DFT results

r²SCAN+rVV10//rev-vdW-DF2 run on cyclo[CH(CH2CH3)CH2CH2CH2CH2] surface species on ruthenium (0001) (remark: the same calculation in rev-vdW-DF2 missed its lab check on binding energies) finished: harmonic-oscillator adsorption free energy at 10 Pa, 200 °C = 0.14 eV, harmonic-oscillator adsorption free energy at 10 Pa, 300 °C = 0.40 eV, harmonic-oscillator adsorption free energy at 10 Pa, 400 °C = 0.66 eV
r²SCAN + SOC + Boltzmann transport with a constant mean free path run on barium aluminum silicide BaAl2Si2 (#63), r²SCAN geometry, a < c < b setting (remark: the same calculation in r2SCAN missed its lab check) finished: ordinary Hall coefficient R0 at 295 K in a weak field parallel to a (negative for electron-like carriers) = 0.148 ×10⁻¹⁰ m³/C, low-field ordinary Hall constant at 295 K for a field applied along the b direction (positive if hole-like) = -30.2 ×10⁻¹⁰ m³/C, ordinary weak-field Hall coefficient at 295 K with the field along the c axis (negative for electron-like carriers) = -6.41 ×10⁻¹⁰ m³/C, direction-averaged ordinary low-field Hall coefficient RH at 295 K (negative for electrons) = -12.2 ×10⁻¹⁰ m³/C
rev-vdW-DF2//r²SCAN+rVV10 run on amorphous SiO2 with 4.1 OH/nm², reaction [C5H9O2]* + Ru(tmm)(CO)3 → [C5H9O2]Ru(tmm)(CO)2* + CO (Ru(tmm)(CO)3 = tricarbonyl(trimethylenemethane)ruthenium) at a full inhibitor layer of pivalic acid (bound by tBuCOOH + OH* → C5H9O2* + H2O; 2.8 per nm²), less one molecule per cell,, in-plane cell area 1.45 nm² (remark: not checked against measurements; an unconfirmed saddle; one patch of a glass that a learned potential made; the slab has a lower form) finished: energy of the transition state with respect to the separated reactants = 1.16 eV, energy barrier with respect to the adsorbed state = 1.80 eV
optB88-vdW//rev-vdW-DF2 run on SiF(CH3)2 adsorbate on W(110) (remark: the same calculation in rev-vdW-DF2 missed its lab check) finished: formation energy referenced to gas-phase CH4, SiH4, HF and H2 = -2.06 eV
LAK on r²SCAN geometries run on a-Ga-Zn-O (cation ratio Ga:Zn = 2:1), Zn atom (bonded to 4 O at 2.01 to 2.04 Å), quenched, defect-free, sample ID 2 (remark: such values missed their lab check; a learned potential made the glass) finished: nuclear quadrupole coupling constant C_Q of ⁶⁷Zn = 26.8 MHz
PBEsol on HSE06 geometries run on monoclinic HfO2 (P21/c), W on Hf's site, charge -2, spin 1, about C1 symmetry, nucleus: Hf with 7 O at 2.04 to 2.32 Å, 2.87 Å from the atom with the most spin (remark: this charge is never the stable one) finished: Voronoi spin population of the atom = -0.023 electrons
LDA on r²SCAN+rVV10 geometries run on Pca2_1 ZrO2 (100) slab in vacuum (6 cation layers), polar axis [001], bare (1×2) slab, 1 Sr on Zr sites and 1 oxygen vacancy per 51 Å², dopants in the topmost cation layer (remark: the same calculation in r2SCAN+rVV10 missed its lab check; the doped film is only metastable with the dopants in the middle) finished: segregation energy from the film's middle (negative if favorable) = -2.014 eV per Sr
ωB97M-V//PBE0-D3(BJ) run on gas-phase reaction [MoEt4]2 → 2 MoEt4 (remark: not checked against measurements; spin-contaminated; a ground state's spin is unsure; the dimer is a loose pair) finished: ΔH_diss(298 K) = 20.9 kJ/mol, reaction Gibbs free energy at 298 K and 1 bar = -35 kJ/mol, reaction Gibbs free energy at 500 K and 1 bar = -76 kJ/mol, reaction Gibbs free energy at 700 K and 1 bar = -116 kJ/mol
r²SCAN+rVV10 run on NH2 adsorbed on a freestanding MoS2 monolayer with one S vacancy per 16 top-layer S sites, 0.72 intact molecules per nm² finished: minimum N-Mo distance between adsorbate N and surface Mo = 2.18 Å, shortest H-bond distance r(H···S), adsorbate N-H donor = 2.67 Å, largest-magnitude change in N-H bond length on adsorption (signed) = -0.008 Å
r²SCAN + Landauer transport run on substitutional Ta on the Al site at the Σ5(310)[001] symmetric tilt grain boundary of CsCl-type NiAl, solute coverage 3.86 atoms/nm² (remark: this method missed its lab check on pure metals' clean boundaries; the solute changed the boundary's structure; may not be converged) finished: solute-induced increase in specific grain boundary resistance = 0.3 fΩ m², area-normalized resistance = 0.875 fΩ m², mean reflection coefficient for electrons = 46.7 %, conductance per area from the Landauer formula = 0.5338 ×10¹⁵ S/m²
r²SCAN+rVV10 run on polar orthorhombic (Pca21) Hf0.5Zr0.5O2 with Be on 3.12% of the cation sites and compensating vacancies on 1.56% of the O sites, no applied stress, one quasirandom Zr16Hf15BeO63 supercell, single-domain homogeneous reversal by way of the T phase (P4_2/nmc) finished: mean displacement of the anion sublattice relative to the cation sublattice = 0.501 Å, path-averaged Z* per anion = -1.99 e
transition-state theory on optB88-vdW//r²SCAN+rVV10 run on amorphous TiO2 with 4.1 OH/nm², HfCl4 adsorbed on a full inhibitor layer of 3-hexyne (bound by hexyne + H* → C6H11*; 2.7 per nm²), less one molecule per cell,, at a gas pressure of 10 Pa, in a 1.46 nm² simulation cell (remark: not checked against measurements; one patch of a glass that a learned potential made; with estimated vibrations) finished: log10(equilibrium coverage) of the molecularly adsorbed species at 250 °C, as a fraction of sites and with reactions neglected = 0.0